DFT results

1. MgAlInTe4 (magnesium aluminum indium telluride) (space group Ama2): WC (remark: doubtful: it includes the strain energy of another functional's geometry) MgAl2Te4–MgIn2Te4 mixing energy (Ama2 endmembers as reference) 2.505 meV atom⁻¹
2. ordered MgAl1.5In0.5Te4 (space group Pm): sX-LDA (remark: doubtful: it includes the strain energy of another functional's geometry) MgAl2Te4–MgIn2Te4 mixing energy (Ama2 endmembers as reference) 4.388 meV atom⁻¹